{"formula": "NaCuSc2Te4", "sg": "P4/mmm", "xc": "DFT-PBEsol", "formation energy [eV per atom]": -0.77}
{"formula": "cubic aluminum phosphide", "experiment": "electronic permittivity 7.5 (zinc-blende), refractive index 2.97 (at the band-gap energy)", "xc": "PBE+D3", "⟨ε∞⟩": 8.091, "direction-averaged n(0)": 2.844, "extraordinary minus ordinary refractive index": 0.000}